Computed values

As1 Au2 O8 P1 [C2]
functional: PBEsol
bulk modulus: 28 GPa